Computed values

According to LDA, rock-salt MgO ((001) film at -1% biaxial strain, space group I4/mmm, pseudocubic axes a ≤ b, single domain at 0 K and fixed strain) (remark: not checked against measurements; r2SCAN+rVV10 misses the rise in permittivity seen in real (Be,Mg)O films) has a mean static permittivity of 9.13, a static permittivity normal to the film of 10.4, a static permittivity along a of 8.50, a static permittivity along b of 8.50 and a static permittivity along c of 10.4.
At the scalar-relativistic r²SCAN level, the indium–hafnium neutral-atom pair in isolation (lowest electronic state found) shows an energy of the next electron configuration found above the lowest (1.5 Å apart) of 0.04 eV, an energy of the next electron configuration found above the lowest (1.6 Å apart) of 0.03 eV, an energy of the next electron configuration found above the lowest (1.8 Å apart) of 0.01 eV, an energy of the next electron configuration found above the lowest (2 Å apart) of 0.19 eV, an energy of the next electron configuration found above the lowest (2.2 Å apart) of 0.13 eV and an energy of the next electron configuration found above the lowest (2.4 Å apart) of 0.08 eV.
At the rev-vdW-DF2 level, Ni(111) with adsorbed CH3N(C)CH2CCH shows a net Bader charge on the adsorbate of -0.77 e, a work function change on adsorption (one adsorbate per 0.85 nm²) of -1.50 eV and a highest harmonic wavenumber of the adsorbate of 3045 cm-1.
At the r2SCAN level, ZnO (wurtzite), Cd content 50% of cation sites (stress-free, one quasi-random Zn24Cd24O48 cell, uniform polarization reversal through the layered hexagonal structure) (remark: not checked against measurements) shows a switching barrier of 68.1 meV per formula unit, an energy of the reversed state relative to the start, with the dopants left in place of 0.5 meV per formula unit and a spontaneous polarization (half the charge switched along c) of 72.5 μC/cm².
At the r²SCAN with semicore states level, an O atom (bonded to 2 In and 1 Zn at 1.91 to 2.11 Å) in a-In–Ga–Zn–O with cation ratio In:Ga:Zn = 3:1:2 (defect-free, quenched sample 5) (remark: such values missed their lab check; a learned potential made the glass) shows a quadrupole coupling C_Q of ¹⁷O of 5.55 MHz.
According to unimolecular rate theory on PBE0-D3(BJ), gaseous CH3NHCHCH2 (10 Pa in 100 Pa of N2) (remark: the same calculation in ωB97M-V missed its lab check on main-group rates; faster routes may be missing) has a log10 of an upper bound on the total one-step unimolecular decomposition rate in s⁻¹ (100 °C) of -22.9, a log10 of an upper bound on the total one-step unimolecular decomposition rate in s⁻¹ (200 °C) of -14.2, a log10 of an upper bound on the total one-step unimolecular decomposition rate in s⁻¹ (300 °C) of -8.6, a log10 of an upper bound on the total one-step unimolecular decomposition rate in s⁻¹ (400 °C) of -4.7 and a temperature at which an upper bound on the total one-step unimolecular decomposition rate reaches 0.01 s⁻¹ of 500 °C.
At the PBEsol on r²SCAN geometries level, Fe_Cd at the (111) intrinsic stacking fault in cubic cadmium telluride CdTe (F-43m, no. 216) (charge +1) (remark: not checked against measurements) shows a segregation energy (on the site nearest the fault plane, negative if bound, from the side of the polar fault on which the guest's energy is lower) of 0.004 eV and a segregation energy (on the lowest site near the fault, negative if bound, from the side of the polar fault on which the guest's energy is lower) of 0.005 eV.
At the LAK on r²SCAN geometries level, an H atom (neighbours Ga at 1.67 Å (which has 3 O), In at 1.87 Å (4 O); nearest O at 2.72 and 2.73 Å) at an O vacancy holding two H (charge +2; as one H on metal and a hydroxyl; the missing O was bonded to 2 In and 1 Ga; nearest metals Ga at 1.7 Å, In at 2.1 Å, Zn at 3.2 Å, In at 3.3 Å and Zn at 3.4 Å) in a-In–Ga–Zn–O with cation ratio In:Ga:Zn = 5:1:6 (remark: such values missed their lab check, which had only other elements; a learned potential made the glass) shows a quadrupole coupling C_Q of ²H of 0.073 MHz and a field-gradient asymmetry η of 0.32.
According to RPBE//rev-vdW-DF2, adsorbed layer of Mo atoms on Si-terminated Mo5Si3(110) (1.01 nm² cell) (remark: not checked against measurements) has a mean formation energy per adsorbate (1.0 per nm², against Mo(s)) of 1.41 eV, a mean formation energy per adsorbate (14.9 per nm², against Mo(s)) of 0.51 eV and a mean formation energy per adsorbate (17.9 per nm², against Mo(s)) of 0.68 eV.
According to PBEsol, InP (F-43m) (in tension along [110], other stresses relaxed) (remark: the same calculation in r2SCAN missed its lab check) has an ideal tensile strength (first peak of the true stress) of 10.3 GPa.
According to PBEsol, a C substitutional on Ga in corundum-type Ga2O3 (charge +1, C relaxed off the site) has a distance from C to O (the 3 nearest O among the neighbors of C and of its starting site) of 1.30 Å, a stretching force constant between C and O (the 3 nearest O among the neighbors of C and of its starting site) of 28.6 eV/Å², a distance from C to O (the 4th to 6th nearest O among the neighbors of C and of its starting site) of 2.87 Å and a stretching force constant between C and O (the 4th to 6th nearest O among the neighbors of C and of its starting site) of -0.6 eV/Å².
According to r²SCAN-D4//PBE0-D3(BJ), the gas-phase reaction BMe2(CH2tBu) → BMe2 + CH2tBu (remark: not checked against measurements) has a bond dissociation enthalpy at 298 K of 379.2 kJ/mol.
According to scalar-relativistic r²SCAN, the nickel–xenon neutral-atom pair in isolation (lowest electronic state found, head-on collision, by centre-of-mass energy) (remark: not checked against measurements) has a distance of closest approach (at 1 eV) of 2.079 Å, a distance of closest approach (at 3 eV) of 1.839 Å, a distance of closest approach (at 10 eV) of 1.596 Å, a distance of closest approach (at 30 eV) of 1.358 Å, a distance of closest approach (at 100 eV) of 1.094 Å and a distance of closest approach (at 300 eV) of 0.870 Å.
At the r²SCAN + spin-orbit coupling + Boltzmann transport with a constant mean free path level, Zr6PtSb2 (P-62m) (r2SCAN structure) (remark: not checked against measurements) shows a transverse orbital magnetoresistance Δρ/ρ (averaged over three axes, with field times mean free path at 100 T nm) of 1.1 %, a transverse orbital magnetoresistance Δρ/ρ (averaged over three axes, with field times mean free path at 1000 T nm) of 46 %, a longitudinal orbital magnetoresistance Δρ/ρ (averaged over three axes, with field times mean free path at 100 T nm) of 0.65 % and a longitudinal orbital magnetoresistance Δρ/ρ (averaged over three axes, with field times mean free path at 1000 T nm) of 23 %.
According to HSE06, the complex formed by a C substitutional on N and a missing O atom in sinoite (Si2N2O) (charge 0, spin 1/2, about C1 symmetry, nucleus: Si with 1 O at 1.63 Å and 3 N at 1.71 to 1.73 Å, 4.43 Å from the atom with the most spin) (remark: the isotropic part lacks core polarization) has an isotropic ²⁹Si hyperfine coupling a of -6.48 MHz and an axial ²⁹Si hyperfine coupling b (A∥ = a + 2b) of -0.66 MHz.
According to transition-state theory on HSE06-D3(BJ)//r²SCAN+rVV10, the reaction O-[C3H9Si]* + MoCl5 → O-MoCl4* + [C3H9Si]Cl at a full inhibitor layer of (dimethylamino)trimethylsilane (bound by SiMe3(NMe2) + H* → SiC3H9* + C2H7N; 2.8 per nm²) on Cu2O(100) with 5.6 bridging OH per nm² (a model of copper's native oxide) (1.43 nm² cell, gas at 10 Pa) (remark: not checked against measurements; an unconfirmed saddle; its electronic state is in doubt; the adsorbed precursor is ionized, so this holds only at about one per cell; with estimated vibrations) has a log10 of the net rate per site in s⁻¹, ignoring competing reactions (250 °C) of -18.6, a log10 of the net rate per site in s⁻¹, ignoring competing reactions (400 °C) of -14.4 and a log10 of the net rate per site in s⁻¹, ignoring competing reactions (550 °C) of -11.7.
According to transition-state theory on r²SCAN+rVV10, the reaction CH3O3S* → CH3* + O3S* at a full inhibitor layer of methanesulfonic acid (bound by MeSO3H → CH3SO3* + ½ H2; 5.7 per nm²) on bare Ru(0001) surface (1.57 nm² cell) (remark: this method missed its lab check on layers' densities and losses; a product that is written as adsorbed lies loose; the products may lie far above their lowest places) has a log10 of the reverse rate constant in s⁻¹ (250 °C) of 12.0.
At the rev-vdW-DF2 level, CHCCHCHCC adsorbed on Mo(110) shows a net Bader charge on the adsorbate of -2.37 e, a work function change on adsorption (one adsorbate per 1.12 nm²) of -0.35 eV and a highest harmonic wavenumber of the adsorbate of 3048 cm-1.
According to rev-vdW-DF2, CH3N(CH2)CH3(ads) → CH3N(CH2)CH2(ads) + H(ads) on RhAl(110) with mixed Al/Rh termination (remark: this method missed its lab check) has an activation barrier from the adsorbed reactant of 0.74 eV.
At the ωB97M-V//ωB97X-D3(BJ) level, gaseous Hf(MeCp)(NMe2)3 (name: tris(dimethylamido)(methylcyclopentadienyl)hafnium) shows a change in the cation's energy on relaxing from the neutral's geometry of -0.48 eV.
According to r²SCAN+rVV10, polar orthorhombic (Pca2_1) Hf0.5Zr0.5O2, Y on 6.25% of cation sites, Gd on 6.25% of cation sites, compensating O vacancies on 3.12% of O sites (stress-free, one quasi-random Hf14Zr14Y2Gd2O62 cell) has a mean Bader charge of Y of 2.25 e, a mean Bader charge of Hf of 2.72 e, a mean Bader charge of Zr of 2.68 e, a mean Bader charge of Gd of 2.20 e and a mean Bader charge of O of -1.36 e.
According to PBEsol, Hf5NiSn3 (P63/mcm) (r2SCAN structure) has a mean Fermi velocity of 3.11 ×10⁵ m/s.
At the r²SCAN+rVV10 level, initially bare Si0.5Ge0.5(100), with buckled dimers (p(2×2)), after adsorbing 4.9 Br per nm² (1.23 nm² cell) (remark: one random arrangement of the alloy) shows a mean Bader charge before the modification (surface Ge bonded to 1 Br of the added atoms) of 0.06 e, a mean Bader charge after the modification (surface Ge bonded to 1 Br of the added atoms) of 0.31 e, a mean length of the intact back bonds to Ge, Si before the modification (surface Ge bonded to 1 Br of the added atoms) of 2.500 Å and a mean length of the intact back bonds to Ge, Si after the modification (surface Ge bonded to 1 Br of the added atoms) of 2.453 Å.
At the PBE0-D3(BJ)//ωB97X-D3(BJ) level, In(CH3)3 + Al(CH3)2Cl → In(CH3)2Cl + Al(CH3)3 (gas-phase ligand exchange) (remark: not checked against measurements) shows a reaction enthalpy at 298 K of 8.4 kJ/mol.
At the ωB97M-V//ωB97X-D3(BJ) level, Cl⁺ formation from TeCl⁺ by Te loss in the gas phase (remark: not checked against measurements) shows a dissociation energy at 0 K of 6.76 eV.
At the HSE06 level, Zn on the In site in monoclinic indium gallium zinc oxide InGaZnO4 (P2/m, no. 10) (with its cations ordered, on the In site with 6 O neighbours at a mean 2.19 Å, net spin 1 μB at charge 0 and 0 μB at charge -1, in a metastable form at charge -1) (remark: from an extrapolated curve; such barriers missed their lab check, and real ones can be far lower) shows a Marcus capture barrier (electron capture at charge 0) of 1.45 eV, a classical capture barrier from the configuration-coordinate curves (hole capture at charge -1) of 0.00 eV and a Marcus capture barrier (hole capture at charge -1) of 0.00 eV.
According to r2SCAN, the γ-line for a rigid shift of 1/3[1-100] on the (0001) plane of hexagonal Re (P63/mmc, no. 194) (under 3% tensile strain along the plane's normal, counting the work against that constant stress) (remark: not checked against measurements; the crystal is soft or unstable, so it depends on the cell's height) has a unstable stacking fault energy (relaxed only along the normal) of 548 mJ/m², a fraction of the slip at the energy's maximum (relaxed only along the normal) of 0.57, a greatest restoring stress (relaxed only along the normal) of 9.56 GPa and a fault energy after the whole slip (relaxed only along the normal) of 173 mJ/m².
According to r²SCAN on r²SCAN+rVV10 geometries, an unsupported (001) nanosheet comprising 6 cationic layers of orthorhombic Pca21-HfO2 (polar axis c, 1×2 cell, with 1 × (O²⁻ added on the positive face and O²⁻ taken off on the negative face) per 52 Å² cell) (remark: not checked against measurements) has a surface energy (mean of both faces) of 2.06 J/m2, an energy relative to the bulk monoclinic (P21/c) phase of 621.6 meV per cation, an energy of the crystal that it was cut from relative to the bulk monoclinic (P21/c) phase of 61.7 meV per cation and a vacuum level at the polarization's positive face minus that at its negative face of -0.52 eV.
According to r²SCAN on r²SCAN+rVV10 geometries, an O atom (in C5H8O2; bonded to H and C; donating an H bond to O) of reacted acetylacetone (enol) (turned into C6H11O2 (with CH3 from the slab, on Si)) on silylated SiO2 (α-cristobalite, (101) face) with 2.4 –OSi(CH₃)₃ and 2.4 residual OH per nm² (coverage 0.61 per nm²) (remark: one of several forms of this termination; other products may be lower) has a Bader charge of O (ground state) of -1.25 e, a Bader charge of O (with the core hole, counting its charge) of -0.77 e and an adsorbate's gain of Bader electrons with the core hole (which overstates the charge transfer) of 0.16.
According to LDA on r²SCAN+rVV10 geometries, a short-circuited Pt(111)/wurtzite Al0.67Sc0.33N(0001)/Pt(111) capacitor (8 cation planes thick, ordered alloy with zigzag chains of the rarer cation, fcc Pt strained to fit the film, abrupt single-domain model, with Si in place of all the outermost cations at its top interface, polarized toward the top interface) (remark: not checked against measurements; an electrode reconstructed) has an out-of-plane electric field in the film (negative if it opposes the polarization) of 3.8 MV/cm.
At the ωB97M-V//ωB97X-D3(BJ) level, the gas-phase ion-pair dissociation e⁻ + PO2F → POF⁺ + O⁻ + e⁻ (remark: not checked against measurements) shows a thermochemical threshold energy at 0 K of 15.04 eV.
According to ωB97X-D3(BJ), gaseous c-C5F10⁺ (doublet, cation of: decafluorocyclopentane) has a lowest Hirshfeld spin population on one C atom of 0.00 and a highest Hirshfeld spin population on one C atom of 0.24.